compound  case  theory  remark  result
O vacancy near the interface of SiO2 on a Si0.75Ge0.25(110) layer strained to the Si lattice  SiO2 (amorphous), 3.4 Å in from interface 2, site with silicon coordination 2, μe at the Si0.75Ge0.25 valence band top, energy referred to O2 molecules  HSE06  one site in one model; probably a metastable form; not checked against measurements  formation energy (charge +1) 6.54 eV
SiClF2 adsorbed on Si-terminated tetragonal MoSi2(112)  -  rev-vdW-DF2  this method missed its lab check; some starts fell apart, so it may be short-lived  formation energy (against HF(g), SiH4(g), HCl(g) and H2(g)) -4.22 eV